{"formula": "WSSe", "sg": "P3m1, trigonal", "case": "P3m1 order with 33% unlike pairs", "xc": "LDA", "remark": "doubtful: it includes the strain energy of another functional's geometry", "energy per atom referenced to the P3m1-ordered phase with 13% unlike pairs [meV atom⁻¹]": -0.436}